First-principles data

Y-Co-Al compound Y$_2$CoAl$_8$ in P4/mmm by r²SCAN -> mean Bader effective charge Q$_B$ of Y 1.28 e, mean Bader effective charge Q$_B$ of Co -3.82 e, mean Bader effective charge Q$_B$ of Al 0.16 e
Ti-Mn-Fe compound Ti$_4$MnFe in P4/mmm by r²SCAN -> mean Bader effective charge Q$_B$ of Ti 0.83 e, mean Bader effective charge Q$_B$ of Mn -1.65 e, mean Bader effective charge Q$_B$ of Fe -1.68 e
Er3Cu3Sb4 in I-43d by r²SCAN -> mean Bader effective charge Q$_B$ of Er 1.65 e, mean Bader effective charge Q$_B$ of Cu -0.50 e, mean Bader effective charge Q$_B$ of Sb -0.86 e
Cl$_3$Fr$_5$I$_2$ in C2/m by r2SCAN+rVV10 -> mean Bader effective charge Q$_B$ of Fr 0.85 e, mean Bader effective charge Q$_B$ of I -0.82 e, mean Bader effective charge Q$_B$ of Cl -0.86 e
BiInS (bismuth indium sulfide) in Pnma by r2SCAN+rVV10 -> mean Bader effective charge Q$_B$ of Bi 0.03 e, mean Bader effective charge Q$_B$ of In 0.96 e, mean Bader effective charge Q$_B$ of S -0.99 e
Fe-Ni compound Fe$_2$Ni in Cmcm by r²SCAN -> mean Bader effective charge Q$_B$ of Fe 0.20 e, mean Bader effective charge Q$_B$ of Ni -0.41 e
Nb6GeSb in Pm-3 by r²SCAN -> mean Bader effective charge Q$_B$ of Nb 0.38 e, mean Bader effective charge Q$_B$ of Ge -1.13 e, mean Bader effective charge Q$_B$ of Sb -1.18 e
V$_2$Te$_3$ (vanadium telluride) in P2$_1$/m by r²SCAN -> mean Bader effective charge Q$_B$ of V 1.14 e, mean Bader effective charge Q$_B$ of Te -0.76 e
Sr$_2$Ni$_7$P$_4$ (strontium nickel phosphide) in Pmn2$_1$ by r²SCAN -> mean Bader effective charge Q$_B$ of Sr 1.37 e, mean Bader effective charge Q$_B$ of Ni 0.02 e, mean Bader effective charge Q$_B$ of P -0.72 e
AlO$_7$SbSr$_3$ in I4mm by r²SCAN -> mean Bader effective charge Q$_B$ of Sr 1.60 e, mean Bader effective charge Q$_B$ of Al 2.57 e, mean Bader effective charge Q$_B$ of Sb 3.15 e, mean Bader effective charge Q$_B$ of O -1.50 e
Ti$_8$InSb$_2$ (titanium indium antimonide) in C2/m by r²SCAN -> mean Bader effective charge Q$_B$ of Ti 0.59 e, mean Bader effective charge Q$_B$ of In -1.43 e, mean Bader effective charge Q$_B$ of Sb -1.65 e
Cl$_2$CsFLi$_2$ in Cmcm by r2SCAN+rVV10 -> mean Bader effective charge Q$_B$ of Cs 0.87 e, mean Bader effective charge Q$_B$ of Li 0.90 e, mean Bader effective charge Q$_B$ of Cl -0.87 e, mean Bader effective charge Q$_B$ of F -0.92 e
La-Pt-Ga compound LaPt$_2$Ga$_5$ in Immm by r²SCAN -> mean Bader effective charge Q$_B$ of La 1.62 e, mean Bader effective charge Q$_B$ of Pt -1.49 e, mean Bader effective charge Q$_B$ of Ga 0.27 e
Ag$_6$F$_{12}$Ge in R$\bar{3}$ by r²SCAN -> mean Bader effective charge Q$_B$ of Ag 0.98 e, mean Bader effective charge Q$_B$ of Ge 2.78 e, mean Bader effective charge Q$_B$ of F -0.72 e
Fe$_2$TiSi (iron titanium silicide) in P4/mmm by r²SCAN -> mean Bader effective charge Q$_B$ of Fe -0.62 e, mean Bader effective charge Q$_B$ of Ti 1.34 e, mean Bader effective charge Q$_B$ of Si -0.10 e
Hf-Fe-Ir compound Hf$_3$Fe$_2$Ir in P4/mmm by r²SCAN -> mean Bader effective charge Q$_B$ of Hf 1.42 e, mean Bader effective charge Q$_B$ of Fe -1.25 e, mean Bader effective charge Q$_B$ of Ir -1.76 e
Y-Co-Ga compound Y$_2$Co$_2$Ga in Immm by r²SCAN -> mean Bader effective charge Q$_B$ of Y 1.52 e, mean Bader effective charge Q$_B$ of Co -1.07 e, mean Bader effective charge Q$_B$ of Ga -0.90 e
Sr8In in I4/mmm by r²SCAN -> mean Bader effective charge Q$_B$ of Sr 0.33 e, mean Bader effective charge Q$_B$ of In -2.67 e
Zr-Pd-Pt-Al compound Zr$_2$PdPtAl$_2$ in P$\bar{6}$m2 by r²SCAN -> mean Bader effective charge Q$_B$ of Zr 1.34 e, mean Bader effective charge Q$_B$ of Pd -2.10 e, mean Bader effective charge Q$_B$ of Pt -2.91 e, mean Bader effective charge Q$_B$ of Al 1.16 e
C6H8BrN in Pnma by r2SCAN+rVV10 -> mean Bader effective charge Q$_B$ of C 0.16 e, mean Bader effective charge Q$_B$ of H 0.14 e, mean Bader effective charge Q$_B$ of N -1.38 e, mean Bader effective charge Q$_B$ of Br -0.74 e
Pd2Cu5Au2 in C2/m by r²SCAN -> mean Bader effective charge Q$_B$ of Pd -0.24 e, mean Bader effective charge Q$_B$ of Cu 0.22 e, mean Bader effective charge Q$_B$ of Au -0.32 e
LiHfSnS$_4$ (lithium hafnium tin sulfide) in Imma by r²SCAN -> mean Bader effective charge Q$_B$ of Li 0.90 e, mean Bader effective charge Q$_B$ of Hf 2.24 e, mean Bader effective charge Q$_B$ of Sn 1.44 e, mean Bader effective charge Q$_B$ of S -1.14 e
Mg$_2$HfS$_4$ (magnesium hafnium sulfide) in P4$_1$22 by r²SCAN -> mean Bader effective charge Q$_B$ of Mg 1.70 e, mean Bader effective charge Q$_B$ of Hf 2.31 e, mean Bader effective charge Q$_B$ of S -1.43 e
Mg$_2$Ir$_{12}$Si$_7$ (magnesium iridium silicide) in P$\bar{6}$ by r²SCAN -> mean Bader effective charge Q$_B$ of Mg 1.69 e, mean Bader effective charge Q$_B$ of Ir -1.19 e, mean Bader effective charge Q$_B$ of Si 1.56 e
Au2CuGa in P4/mmm by r²SCAN -> mean Bader effective charge Q$_B$ of Au -0.53 e, mean Bader effective charge Q$_B$ of Cu 0.37 e, mean Bader effective charge Q$_B$ of Ga 0.70 e
Sr2Mg5Zn4 in C2/m by r²SCAN -> mean Bader effective charge Q$_B$ of Sr 1.33 e, mean Bader effective charge Q$_B$ of Mg 1.05 e, mean Bader effective charge Q$_B$ of Zn -1.98 e
In$_2$Pt$_2$RhZnZr$_3$ in Amm2 by r²SCAN -> mean Bader effective charge Q$_B$ of Zr 1.69 e, mean Bader effective charge Q$_B$ of Rh -1.23 e, mean Bader effective charge Q$_B$ of Pt -1.93 e, mean Bader effective charge Q$_B$ of Zn -0.06 e, mean Bader effective charge Q$_B$ of In 0.05 e
C10H8CuN2O6PV in P-1 by r2SCAN+rVV10 -> mean Bader effective charge Q$_B$ of O -1.28 e
Sc-Hf-Zn compound ScHfZn$_4$ in Pmmm by r²SCAN -> mean Bader effective charge Q$_B$ of Sc 1.51 e, mean Bader effective charge Q$_B$ of Hf 1.33 e, mean Bader effective charge Q$_B$ of Zn -0.71 e
Zn$_2$SnO$_4$ (zinc tin oxide) in Cmmm by r²SCAN -> mean Bader effective charge Q$_B$ of Zn 1.31 e, mean Bader effective charge Q$_B$ of Sn 2.55 e, mean Bader effective charge Q$_B$ of O -1.29 e
FrRaP in Pnma by r2SCAN+rVV10 -> mean Bader effective charge Q$_B$ of Fr 0.63 e, mean Bader effective charge Q$_B$ of Ra 1.27 e, mean Bader effective charge Q$_B$ of P -1.90 e
Nb6PtCu in Pm-3 by r²SCAN -> mean Bader effective charge Q$_B$ of Nb 0.52 e, mean Bader effective charge Q$_B$ of Pt -2.10 e, mean Bader effective charge Q$_B$ of Cu -0.99 e